Computed values

Within transition-state theory on optB88-vdW//r2SCAN+rVV10, trimethylamine adsorbed on clean W(110) surface (simulation cell cross-section 1.13 nm²) (remark: not checked against measurements) is found to have an Arrhenius E_des for intact molecular desorption at 250 °C of 1.16 eV, a base-10 logarithm of the rate constant for desorption of the intact molecule in s⁻¹ at 150 °C of 3.1, a base-10 logarithm of the rate constant for desorption of the intact molecule in s⁻¹ at 250 °C of 5.8, a base-10 logarithm of the rate constant for desorption of the intact molecule in s⁻¹ at 350 °C of 7.6 and a base-10 logarithm of the rate constant for desorption of the intact molecule in s⁻¹ at 450 °C of 8.8.

Within r2SCAN meta-GGA, an H atom (neighbours In at 1.81 Å (which has 4 O), In at 2.14 Å (5 O), In at 2.38 Å (5 O); nearest O at 2.43 and 2.78 Å) at an O vacancy holding one H (charge -1; as H on metal; the missing O was bonded to 4 In; nearest metals In at 2.2 Å, In at 2.2 Å, In at 2.2 Å, In at 2.3 Å and In at 3.6 Å) in amorphous In-Ga-Zn oxide (In:Ga:Zn = 10:1:1) (remark: such values missed their lab check, which had only other elements; a learned potential made the glass; it may ionize in a larger cell; metals trap two of the electrons, and in HSE06 such forms are almost never as stable as charge +1) is found to have a ²H quadrupolar coupling constant (C_Q) of 0.054 MHz and an electric field gradient asymmetry parameter of 0.30.